Computed values

Crystal & Symmetry & System & Functional & Remark & Result \\
\hline
Pd4Se & P-421c & (001) surface, 11.3 Å film & PBEsol & - & surface formation energy 1.42 J/m² \\
TaVH & Fdd2 & (010) surface, 4.5 Å film & LDA & - & DOS within ~0.2 eV of E$_F$ 0.775 states/eV per atom \\
CoNiPd & P3m1 & - & PBEsol & without LO-TO splitting & highest phonon wavenumber at q = 0 (without LO–TO splitting) 280 cm-1 \\
N$_2$ScTi & P4/mmm & Al dopant on a Sc site, 1/8 substitution & PBEsol & - & substitutional energy 1.81 eV \\